Compound & Space group & Case & Theory & BE relative to the VBM [eV] & Binding energy shift ΔE_B [eV] & Initial-state contribution to the binding energy shift [eV] & Screening correction to the initial-state core-level shift [eV] \\
\hline
clinopyroxene zinc metasilicate & C2/c & Si 2p core level, reference: silicon, in space group 227 & r²SCAN & 99.78 & 0.99 & -1.28 & 2.27 \\